First-principles data

| Compound | Space group | Case | Theory | Remark | Result |
|---|---|---|---|---|---|
| reaction Al(N(CH3)2)2(Me-amd)* → Al(N(CH3)2)2* + Me-amd* on Al-terminated NiAl(100) | - | Me-amd: N,N'-dimethylacetamidinate | harmonic transition-state theory on r²SCAN+rVV10//rev-vdW-DF2 | the same calculation in rev-vdW-DF2 missed its lab check on barriers; the barrier may be far too high, as the path may not begin at the reactant's lowest pose | log10 of the forward rate constant in s⁻¹ at 200 °C 4.7; log10 of the forward rate constant in s⁻¹ at 300 °C 6.2; log10 of the forward rate constant in s⁻¹ at 400 °C 7.3; lg(k_rev/s⁻¹) at 300 °C, site-normalised, unit coverages 4.8; log10 of the reaction probability per incident gas molecule at 300 °C 0.0 |
| amorphous form of InGaZnO4 | - | 15 O atoms (those within 4 Å of the defect) at an O vacancy with one H 2.4 Å away (charge -1; as H on metal; the missing O was bonded to 3 In and 1 Ga; the metals nearest to the vacant site are Ga at 1.4 Å, In at 1.9 Å, In at 2.1 Å, In at 2.5 Å and Ga at 3.4 Å) | r2SCAN | not checked against measurements; a learned potential made the glass; it may ionize in a larger cell; metals trap two of the electrons, and in HSE06 such forms are almost never as stable as charge +1; without the cell's charged background, about 0.2 eV higher per unit of positive charge | mean O 1s binding energy shift in the initial-state approximation, relative to the same atoms without the defect -0.12 eV |
| elementary step NH3* + F* ⟶ NH2* + HF* on F-precovered Ru(0001) at 11.8 F per nm² | - | slab cell with a surface area of 1.02 nm² | RPBE//rev-vdW-DF2 | it binds differently on the clean surface | ETS(covered) − ETS(clean), both relative to the gas phase 0.92 eV |
| sphalerite-type ZnO with Li and Y occupying 16.7% and 16.7% of the cation sublattice, respectively | - | fully relaxed, single Zn32Li8Y8O48 SQS | HSE06 on r²SCAN+rVV10 geometries | this method missed its lab check | calculated band gap (counting any defect levels) 3.21 eV |
| N2TaTi | I41/amd | diffusion of interstitial O, migration through the N site with O kicking out its occupant, direction of minimum diffusivity, (001) in-plane | r²SCAN+rVV10 + harmonic transition-state theory on rescaled r²SCAN geometries and vibrations | not checked against measurements; the real crystal is probably full of vacancies, unlike this ideal one; one saddle of the network is mostly a move of host atoms, with an assumed prefactor; most of the impurity would be trapped at vacancies, so a measured diffusivity would be lower | log₁₀ D (D in m²/s) at 100 °C -21.7; log₁₀ D (D in m²/s) at 400 °C -15.2; log₁₀ D (D in m²/s) at 800 °C -12.2; apparent activation energy of the diffusion coefficient at 400 °C 1.08 eV; log₁₀[D₀/(m² s⁻¹)] at 400 °C -7.1 |
| reaction Cu(Me-amd)* → Cu* + Me-amd* on Al-terminated θ-CuAl2(001) precovered with 6.8 CH3 per nm² | - | 1.46 nm² cell, Me-amd: N,N'-dimethylacetamidinate | harmonic transition-state theory on RPBE//rev-vdW-DF2 | the surface itself rearranges; the layer rearranges into a higher form than its reference, and a lower one may exist; the saddle has no imaginary mode on a rigid slab; may be too fast, as any rise to the separated fragments isn't counted | log10 of the forward rate constant in s⁻¹ at 200 °C 6.0; log10 of the forward rate constant in s⁻¹ at 300 °C 7.0; log10 of the forward rate constant in s⁻¹ at 400 °C 7.8 |
| short-circuited Pt(111)/Hf0.5Zr0.5O2(111)/Pt(111) capacitor with the film in the ferroelectric Pca2_1 phase | - | 6 cation planes thick, ordered alloy, fcc Pt strained to fit the film, abrupt single-domain model, polarization counted from cubic fluorite, with 1/2 H added for each outermost cation at its top interface, polarized toward the top interface | RPBE on r²SCAN+rVV10 geometries | the same calculation in HSE06 missed its lab check; an electrode reconstructed | electron injection barrier at the electrode from which the polarization points away 2.15 eV; electron Schottky barrier height with polarization pointing toward the interface 1.94 eV; depth of the valence-band maximum below the electrode Fermi level (P away from the interface) 1.99 eV; hole barrier height for polarization directed toward the interface 2.20 eV |
| amorphous In-Zn-O with In:Zn = 5:1 | - | O atom (bonded to 3 In and 1 Zn; 3.91 Å from the defect) at an O vacancy (charge +2; the missing O was bonded to 4 In; nearest metals In at 2.3 Å, In at 2.7 Å, In at 2.7 Å, In at 2.9 Å and In at 3.5 Å) | LAK on r²SCAN geometries | such values missed their lab check; a learned potential made the glass; includes a lasting rearrangement of the glass | C_Q(¹⁷O) 2.25 MHz |
| P4mm PbTiO3(001) ferroelectric capacitor with NbO2-terminated SrNbO3(001) top and bottom electrodes in short circuit | - | 17 cation planes thick, ending in PbO, cubic perovskite SrNbO3 strained to fit the film, started as one domain, polarity named as it started, planes counted from the interface that the polarization points away from | r²SCAN+rVV10 | not checked against measurements; the film split into two opposed domains, so its polarization and field are only means; the relaxation didn't fully converge | out-of-plane component of the cation–anion relative polar displacement for cation layer 7 0.28 Å; out-of-plane component of the cation–anion relative polar displacement for cation layer 8 0.15 Å; out-of-plane component of the cation–anion relative polar displacement for cation layer 9 0.14 Å; out-of-plane component of the cation–anion relative polar displacement for cation layer 10 0.03 Å; out-of-plane component of the cation–anion relative polar displacement for cation layer 11 -0.07 Å; out-of-plane component of the cation–anion relative polar displacement for cation layer 12 -0.10 Å |
| Ga-on-Si substitution near the Si3N4/polar GaN interfaces | - | Si3N4/GaN interface #1 (Ga-polar, (0001)), 2.6 Å on the amorphous Si3N4 side, bonded to 4 N | TASK | one site in one model; shallow levels aren't counted; the defect moves or rebonds away from this site | charge state with minimum formation energy at the GaN VBM 0.00 e; stable defect charge state at EF = EC of GaN -1 e |
| SrHfO3 perovskite with 1 W on Hf sites and 1 strontium vacancy per 8 f.u. | - | stress-free P1 structure, lowest-energy arrangement identified | PBEsol | not checked against measurements | min. optical phonon freq. at Γ (39 atoms/cell, no NAC) 62 cm-1; highest optic-mode wavenumber at the Brillouin-zone centre (cell of 39 atoms, LO–TO splitting omitted) 849 cm-1 |
| amorphous phase of In-Ga-Zn-O with 2:1:2 cation stoichiometry | - | Zn atom (bonded to 4 O; 3.21 Å from the defect) at an O vacancy (charge 0; the missing O was bonded to 2 In and 1 Zn; nearest metals In at 1.9 Å, Zn at 2.3 Å, Zn at 2.6 Å, In at 2.7 Å and Zn at 3.2 Å) | r2SCAN | not checked against measurements; a learned potential made the glass; it may ionize in a larger cell; with the core hole its sign may differ | Zn 1s BE shift (initial state only) vs. mean Zn BE of the defect-free film 0.16 eV; initial-state Zn 1s core-level binding energy shift relative to the same atom in the defect-free structure 0.01 eV |